Calculated properties

formula & system & method & remark & vdW gap d$_{vdW}$ between layers 1 and 2 from the bottom (atomic plane to atomic plane) [Å] & vdW gap d$_{vdW}$ between layers 2 and 3 from the bottom (atomic plane to atomic plane) [Å] & vdW gap d$_{vdW}$ between layers 3 and 4 from the bottom (atomic plane to atomic plane) [Å] & vdW gap d$_{vdW}$ between layers 4 and 5 from the bottom (atomic plane to atomic plane) [Å] \\
\hline
5-layer stack of BN in Ab Ca Ac Ba Ab stacking & site letters run upward through the stack, cations lowercase and anions uppercase & LDA & not checked against measurements & 3.223 & 3.254 & 3.229 & 3.247 \\